{"formula": "Mg2ZnSb2", "sg": "P3m1", "xc": "r2SCAN with spin-orbit coupling", "signed inversion gap at the r2SCAN level (positive if normal, negative if inverted) [eV]": 0.93}
{"formula": "Li2ZnSn", "sg": "F-43m", "xc": "r2SCAN with spin-orbit coupling", "signed inversion gap at the r2SCAN level (positive if normal, negative if inverted) [eV]": 1.01}
{"formula": "LiGaSn", "sg": "P-6m2", "xc": "r2SCAN with spin-orbit coupling", "signed inversion gap at the r2SCAN level (positive if normal, negative if inverted) [eV]": -0.29}
{"formula": "TlScTe2", "sg": "R-3m", "xc": "r2SCAN with spin-orbit coupling", "signed inversion gap at the r2SCAN level (positive if normal, negative if inverted) [eV]": 0.50}
{"formula": "AgIn3As2Se2", "sg": "P-4m2", "xc": "r2SCAN with spin-orbit coupling", "signed inversion gap at the r2SCAN level (positive if normal, negative if inverted) [eV]": 0.08}